Calculated properties

SiO2 on Si(110), Si atom (bonded to 4 Si at 2.35 to 2.36 Å; 8.6 Å into the Si from the interface) in a stack
functional: HSE06 ΔSCF
remark: atoms' shifts narrowly missed their lab check; one small model of the interface; the frozen core made Si's shifts 12% too large in test molecules
Si 2p XPS peak shift towards higher binding energy from the average position inside the elemental silicon: 0.00 eV